First-principles data

| Compound | Case | Theory | Remark | Result |
|---|---|---|---|---|
| unsupported (001) nanosheet comprising 4 cationic layers of orthorhombic Pca21-HfO₂ | polarized along c, with F⁻ adsorbates on the positive surface and fluorine substituted for oxygen on the negative, each at a coverage of 1 per 26 Å² | one-shot HSE06 on r2SCAN+rVV10 orbitals and geometries | not checked against measurements; the k-mesh can miss a band edge | ionization energy I at the face with positive polarization charge 7.12 eV; IP (P⁻ surface) 8.20 eV; χ (P⁺ surface) 2.01 eV; electron affinity (EA) on the face with negative polarisation charge 3.09 eV; calculated energy gap (counting any surface states) 5.1 eV |
| amorphous indium gallium oxide with an atomic In:Ga ratio of 1:1 | In atom (bonded to 5 O; 2.94 Å from the defect) at interstitial H (charge +1; as a hydroxyl; nearest metals In at 2.7 Å, In at 2.7 Å, In at 2.9 Å, Ga at 2.9 Å and In at 3.0 Å) | LAK on r2SCAN geometries | such values missed their lab check, which had only other elements; a learned potential made the glass; the sign means little, as η is near 1 | ¹¹⁵In C_Q 82 MHz |